Zr2YN3 (space group I4/mmm, no. 139), Pb at infinite dilution by r2SCAN meta-GGA => heat of solution of Pb 3.46 eV, heat of solution of Pb at saturation 3.46 eV, change of volume by one atom of Pb 10.9 Å³